Calculated properties

- reaction [Bi(C2H5NO2)(OH)(H2O)3]²⁺ + C2H4NO2⁻ ⇌ [Bi(C2H4NO2)2(H2O)3]⁺ + H2O in aqueous solution, ligand, in any protonation state: glycinate: LC-ωPBE-D3(BJ)/SMD//B3LYP-D4 with no outer waters (remark: the same calculation in ωB97M-V/SMD missed its lab check; the method's mean absolute error on like measurements is 10.4 log units) log10 K_assoc at T = 25 °C 14.6
- reaction Ir(C2H4)2(Cp)* → Ir(C2H4)(Cp)* + C2H4* on Ir(211) precovered with 7.7 CO per nm², slab cell with a surface area of 1.82 nm²: rev-vdW-DF2 (remark: this method missed its lab check on clean surfaces' barriers; any barrier to entering the layer is left out) transition-state energy referenced to the vapor-phase reactant -1.66 eV
- gaseous Cr(C11H14)(CO)3 (C11H14 has SMILES CC1Cc2ccccc2C1C), from the crystal with space group P212121, 4 formula units per primitive cell: rev-vdW-DF2 permanent dipole moment 6.33 D, smallest harmonic vibrational wavenumber ν̃_min 22 1/cm, mean bond length ⟨d(Cr–C)⟩ 2.083 Å
- clean Cu(100), surface Cu atom (bonded to 8 Cu, and to Ti of the adsorbate; level with the adsorbate-free surface's top heavy atom; one of 3 alike) beside the adsorbed product of the step Ti(NMe2)4 → Ti(NMe2)3* + NMe2*, surface coverage 0.99 nm⁻²: r2SCAN ΔSCF on r2SCAN+rVV10 geometries (remark: its lab check passed, but had no case like this; the product may have lower forms) EB(Cu 2p3/2) (EF = 0, calibrated to one experimental line) 932.68 eV, XPS chemical shift of Cu 2p3/2 from the substrate component -0.13 eV, initial-state contribution to the Cu 2p3/2 core-level shift relative to the substrate peak -0.25 eV, final-state term of ΔEB(Cu 2p3/2) relative to the substrate peak 0.12 eV